| Crystal | Space group | Case | Method | Remark | Result |
|---|---|---|---|---|---|
| Lu2CoNi3 | R-3m, rhombohedral | - | hybrid DFT (HSE06) | - | transverse sound velocity vt of the polycrystalline aggregate 1.499 km s⁻¹; θD^el 203.8 K |
| CsSnSb | P3m1, trigonal | - | HSEsol | - | calculated energy gap 0.40 eV |
| BaTi2As2O | P4/mmm, tetragonal | - | DFT (r2SCAN) | - | mean atomic volume 20.0 Å³/atom |
| In3Ga4PAs6 | Cm | - | PET-OMat-S (machine-learned potential) | - | lowest zone-centre optic mode frequency (negative when imaginary) 44.87 cm⁻¹ |
| CaMgIn4O8 | Pm, monoclinic | - | DD-PBE0 | - | calculated energy gap 3.95 eV |
| Ga3AlP2As2 | Cmm2 | - | DFT (PBEsol) | - | formation energy from the elements -0.39 eV/atom |
| alpha-MgH2 | P42/mnm | - | DFT (r2SCAN) | - | isotropic shear modulus μ (Hill approximation) 38.47 GPa; E_Hill 93.30 GPa; stiffness matrix element C11 78.07 GPa; stiffness matrix element C12 39.17 GPa; stiffness matrix element C13 29.87 GPa |
| RuNiSn4 | R-3m, rhombohedral | - | PET-OMat-S (machine-learned potential) | - | stiffness matrix element C44 38.32 GPa; Poisson's ratio from the Hill-averaged bulk and shear moduli 0.328; longitudinal wave speed cL in a polycrystal 3.912 km s⁻¹; transverse sound velocity vt of the polycrystalline aggregate 1.978 km s⁻¹; θD^el 238.3 K |
| CdPbGePAs | P1, triclinic | - | hybrid DFT (HSE06) | - | mean atomic volume 25.1 Å³/atom |
| MgAu2Al | P4/mmm | - | hybrid DFT (HSE06) | - | mean atomic volume 16.7 Å³/atom |
| Ti2Rh2Co3Ni | Fmmm | -1.2% uniaxial strain along [001] | HISS | - | calculated energy gap 0.00 eV |
| Ba2SrHf3O9 | P-3m1, trigonal | - | DFT (PBEsol) | - | bulk modulus 170 GPa |
| ScTi2N3 | P-3m1, trigonal | cell parameters taken from ScHf2N3 | HISS+SOC | - | calculated energy gap 0.00 eV |
| Y3ScAu4 | P4/mmm | - | r²SCAN+SOC | - | formation energy from the elements -0.95 eV/atom |
| In3GaP3Sb | Pmm2, orthorhombic | - | hybrid DFT (HSE06) | doubtful | direction-averaged hole mass mh (harmonic mean) 0.333 m_e |
| Mg2NiO3 | Immm, orthorhombic | -0.5% strain applied along the [100] axis | PBEsol+DMFT | - | largest persistent d-electron local moment in the paramagnet 1.882 μ_B; highest instantaneous on-site magnetic moment of the d electrons 1.911 μ_B |